First-principles data

DFT-r2SCAN gives CoPd (P4/mmm) a density of states within about 0.4 eV of the Fermi level of 0.858 states/eV per atom, a spin polarisation near the Fermi level of -69.46 %, a highest zone-centre vibration of the computed cell of 266.6 cm⁻¹ and a largest spin moment on one atom of 2.157 μB. In experiments on CoPd (phase not stated), the ordered moment is 1.97 μB (for Co, neutron diffraction).

DFT-HSE06 predicts that La<sub>2</sub>Mn<sub>2</sub>O<sub>3</sub>Te<sub>2</sub> (I4/mmm) ((100) in-plane biaxial strain of -1.6%) has a lowest optical phonon at the zone centre (negative if imaginary) of 64.70 cm⁻¹.

DFT-HSE06 gives Ba2ZrTaO6 (Fm-3m) (on the lattice of Ba2TiTaO6) a density of states within about 0.2 eV of the Fermi level of 0.145 states/eV per atom.

TM gives Cl<sub>4</sub>GeNa<sub>2</sub> (Cmmm) a volume of 24 Å³/atom.